the N_2O≡Si• dangling bond with added Cl, near the Si₂N₂O/Si(001) interface (within non-crystalline Si₂N₂O, 3.5 Å from interface no. 1) was studied in HSE06 (remark: one site in one model; the site was built around H, so may be tight; a lower structure may be missing; not checked against measurements), where its passivation reaction energy (negative if exothermic) exchanging atoms with Cl2 molecules (Fermi level at mid-gap of Si) equals -2.23 eV and its passivation reaction energy (negative if exothermic) from HCl, releasing 1/2 H2 (Fermi level at mid-gap of Si) equals -1.25 eV.
a Ga dangling bond (backed by two As and one O) with added Cl near the interface of Al2O3 on Ga-terminated GaAs(001) (0.7 Å below interface 1 on the GaAs side, top Al₂O₃/cation-terminated GaAs(001) interface) was studied in r2SCAN (remark: one site in one model; the site was built around H, so may be tight; a lower structure may be missing; the passivant also bonds to other atoms; not checked against measurements), where its passivation reaction energy (negative if exothermic) exchanging atoms with Cl2 molecules (Fermi level at mid-gap of GaAs) equals -2.00 eV and its passivation reaction energy (negative if exothermic) from HCl, releasing 1/2 H2 (Fermi level at mid-gap of GaAs) equals -1.03 eV.